Computed values

Crystal, Space group, Theory, Magnetization M [μ_B/atom]
CsTi3Bi5, P6/mmm, r²SCANh, 0.02